According to DFT-PBE, a (111) thin film of Au (gold) (t ≈ 9 Å, outermost Au atoms replaced with In) (remark: doubtful) has an electronic DOS in a window of about ±0.2 eV centered on the Fermi energy of 0.384 states/eV per atom.